Computed values

Calculations on DyZn (Pm$\bar{3}$m, cubic) with WC yield an electronic density of states near the Fermi level (within about 0.2 eV) of 8.077 states/eV per atom, a mean carrier speed at the Fermi energy of 0.465 10⁵ m/s, a spin polarization near the Fermi level of -87.92 % and a maximum atom-resolved spin moment of 4.659 μB.